Computed values

DFT (PBE) predicts that ullmannite nickel antimony sulfide has a magnetic moment of 0.00 μB per atom. r2SCAN meta-GGA predicts that orthorhombic LaClF2 in Cmcm has a shear modulus of 27 GPa and a Young's modulus of 70 GPa. r2SCAN meta-GGA gives rhombohedral KCuZnF6 in R-3m a largest atomic moment of 1.17 μB, a magnetisation of 0.00 T and a lead of parallel spins over the best other order of -48 meV per magnetic atom. r2SCAN meta-GGA predicts that Lu2CdO4 in Fd-3m has a magnetic moment of 0.00 μB per atom. DD-r²SCANH gives monoclinic K2Be2O3 in P21/c an excess of the least direct gap over the band gap by DD-r2SCANH of 0.19 eV. HSE06 hybrid DFT predicts that anti-Ruddlesden-Popper Sr4P2O in I4/mmm has a calculated band gap of 1.94 eV. r²SCAN+rVV10 predicts that tetragonal molybdenum oxytribromide in P42nm has a formation energy of -1.08 eV per atom. Experiment gives MoOBr3 (phase not stated) a formation enthalpy of -464 kJ/mol. r²SCAN+rVV10 gives Co(OH)2 in C2/m a density of 3.45 g/cm³, an energy above competing phases of 87 meV/atom and a cohesive energy of 4.12 eV/atom. Experimentally, Co(OH)2 (β, C6 type, P-3m1) has a density of 3.81 g/cm³. r2SCAN meta-GGA gives hexagonal Lu2Os3Al in P63/mmc (spin polarisation off) a calculated band gap of 0.00 eV. r2SCAN meta-GGA gives trigonal TaBe4C3 in P3m1 (remark: the magnetic order is undecided) a largest atomic moment of 0.16 μB, a magnetisation of 0.06 T and a size of the spin polarisation at Fermi level of 14 %. r²SCAN+U gives rhombohedral Co2FeTaO6 in R3 a volume of 10.7 Å³ per atom. HSE06 under pressure (with r²SCAN's cells and pressures) predicts that trigonal sodium dithionate in P321 has a least direct HSE06 gap's slope with the logarithm of the volume of -2.91 eV.